Computed values

| Compound | Symmetry | Case | Functional | Remark | Result |
|---|---|---|---|---|---|
| Sn7Ge4Si3 | Cm | Al substituting for Ge (next to 3 Ge and 1 Sn), 1 in 12 | r²SCAN+D3(BJ)-ATM | - | substitution energy -0.07 eV |
| CaCuIn | P$\bar{6}$2m, No. 189 | (10$\bar{1}$0) face, 19.1 Å thick layer | PBEsol | doubtful | density of states within about 0.2 eV of the Fermi level 0.547 states/eV per atom |
| Ca$_3$GaO | Pm$\bar{3}$m, No. 221 | substitutional Cd on the Ga site, 1/8 substitution | r2SCAN | - | density of states within about 0.4 eV of the Fermi level 0.510 states/eV per atom |
| AgNCO | P2$_1$/m, No. 11 | substitutional Co on the Ag site, 1/8 substitution | DSH | - | calculated widest gap near the Fermi level 3.581 eV; calculated gap between filled and empty levels 3.581 eV; net spin moment of the cell 2 μB; largest spin moment on one atom 2.126 μB |
| BaPd$_2$Ga | R$\bar{3}$m, No. 166 | (11$\bar{2}$0) face, 4.4 Å thick layer | PBEsol | - | surface energy 0.98 J/m2 |
| Lu2SbPO8 | P-42m | - | PBEsol | doubtful: the cell and its end members may not have kept one structure | energy of mixing from LuPO4 and LuSbO4 in the P4/nbm structure 41.89 meV/atom |
| Sc3NO3 | P21/m | F substituting for O (site 3 of 3), 1 in 12 | PBEsol | - | calculated widest gap near the Fermi level 1.281 eV; calculated gap between filled and empty levels 0.000 eV |
| Pb$_3$CdSeTe$_3$ | Pmmm, No. 47 | substitutional Ga on the Cd site, 1/4 substitution | r2SCAN | doubtful | calculated widest gap near the Fermi level 0.254 eV |
| NdRh₂Ge₂ (neodymium rhodium germanide) | I4/mmm | - | r2SCAN | - | calculated band gap 0.00 eV |
| FeIn$_2$S$_4$ | I$\bar{4}$2m, No. 121 | - | PBE0-1/3 | - | largest spin moment on one atom 3.568 μB |
| CdZnSiO$_4$ | P2/m, No. 10 | - | SevenNet-0+D3(BJ) (machine-learned potential) | - | volume 10.1 Å³/atom |
| MnP-type NiSi | Pnma | (001) surface, 5.5 Å film | HSE06 | - | density of states within about 0.2 eV of the Fermi level 0.377 states/eV per atom |